Simulation summary

| compound | space group | system | functional | remark | CBM effective mass [m₀] |
|---|---|---|---|---|---|
| Ga2SeS | P3m1 | sheet, 3 layers | PBE+D3 | doubtful | 0.42 |
| As2Te3 | #12 | free-standing 2D crystal, 3-layer-thick film | r²SCAN+D3(BJ) | - | 0.09 |
| ordered W0.5Mo0.5Se2 | #59 | free-standing 2D crystal, 1-layer | optB88-vdW | - | 0.53 |
| Al4P2AsSb | #6 | - | PBEsol | doubtful | 0.31 |